Simulation summary

CCSD(T)//ωB97X-D3(BJ) gives the gas-phase protolysis IrF6 + HCl → IrClF5 + HF (remark: the same calculation in ωB97M-V missed its lab check on activation energies; one step's saddle wasn't found in DFT; strong spin-orbit coupling is left out; its basis overbinds saddles with such heavy atoms, so the barrier is probably too low) a transition-state enthalpy at 298 K (relative to the separated reactants, quartet path, step 2 of 2) of 113.3 kJ/mol.